{"compound": "cassiterite (SnO2)", "system": "Zn-on-Sn substitution paired with a Zn-on-Sn substitution (ZnSn–ZnSn), charge -3, spin 1/2, about Cs symmetry, nucleus: Zn with 6 O at 2.01 to 2.15 Å, part of the defect, 2.15 Å from the atom with the most spin", "method": "HSE", "remark": "the isotropic part lacks core polarization", "⁶⁷Zn Fermi contact parameter a [MHz]": -8.43, "axial hyperfine parameter b(⁶⁷Zn) (where A∥ = a + 2b) [MHz]": -0.43}
{"compound": "wurtzite ZnO", "system": "Cr-on-Zn substitution (CrZn), charge +1, spin 3/2, about Cs symmetry, nucleus: Zn with 4 O at 1.96 to 2.04 Å, 3.28 Å from the atom with the most spin, mean of 3 alike", "method": "r²SCAN on HSE06 geometries", "remark": "the isotropic part lacks core polarization", "⁶⁷Zn Fermi contact parameter a [MHz]": 3.39, "axial hyperfine parameter b(⁶⁷Zn) (where A∥ = a + 2b) [MHz]": 0.19}
{"compound": "sapphire (Al2O3)", "system": "O vacancy paired with a Zn-on-Al substitution (VO–ZnAl), charge 0, spin 1/2, about C1 symmetry, nucleus: Zn with 4 O at 1.96 to 2.17 Å, part of the defect and with the most spin", "method": "DD-PBE0 on HSE06 geometries", "remark": "the isotropic part lacks core polarization", "⁶⁷Zn Fermi contact parameter a [MHz]": 217, "axial hyperfine parameter b(⁶⁷Zn) (where A∥ = a + 2b) [MHz]": 11.2}
{"compound": "monoclinic InGaZnO4", "space_group": "#10", "system": "antisite Zn on the Ga sublattice paired with a W-on-In substitution (ZnGa–WIn), Ga and Zn ordered in rows, charge +1, spin 1/2, on the In site with 6 O at a mean 2.19 Å, about C1 symmetry, nucleus: Zn with 4 O at 1.96 to 2.04 Å, 3.61 Å from the atom with the most spin", "method": "DD-PBE0 on HSE06 geometries", "remark": "the isotropic part lacks core polarization", "⁶⁷Zn Fermi contact parameter a [MHz]": 5.16, "axial hyperfine parameter b(⁶⁷Zn) (where A∥ = a + 2b) [MHz]": 0.29}
{"compound": "diamond (C)", "system": "substitutional Zn (ZnC), charge 0, spin 1, about C2v symmetry, nucleus: Zn with 4 C at 1.78 to 1.84 Å, part of the defect, 1.84 Å from the atom with the most spin", "method": "r²SCAN on HSE06 geometries", "remark": "the isotropic part lacks core polarization", "⁶⁷Zn Fermi contact parameter a [MHz]": -38.5, "axial hyperfine parameter b(⁶⁷Zn) (where A∥ = a + 2b) [MHz]": -11.1}
{"compound": "cubic Y2O3", "system": "Zn-on-Y substitution (ZnY), charge +2, spin 3/2, on the Y site with 6 O at a mean 2.28 Å, about C3 symmetry, nucleus: Zn with 3 O at 1.94 Å, part of the defect, 2.91 Å from the atom with the most spin", "method": "DD-PBE0 on HSE06 geometries", "remark": "a lower, rearranged state exists; the ground state is unsure; the isotropic part lacks core polarization", "⁶⁷Zn Fermi contact parameter a [MHz]": -5.85, "axial hyperfine parameter b(⁶⁷Zn) (where A∥ = a + 2b) [MHz]": 0.12}
{"compound": "wurtzite GaN", "space_group": "#186", "system": "Zn-on-Ga substitution paired with a Zn-on-Ga substitution (ZnGa–ZnGa), charge 0, spin 1, about Cs symmetry, nucleus: Zn with 4 N at 1.99 to 2.06 Å, part of the defect, 2.06 Å from the atom with the most spin, mean of 2 alike", "method": "DD-PBE0 on HSE06 geometries", "remark": "probably depends on the cell's size; the isotropic part lacks core polarization", "⁶⁷Zn Fermi contact parameter a [MHz]": -25.5, "axial hyperfine parameter b(⁶⁷Zn) (where A∥ = a + 2b) [MHz]": 2.74}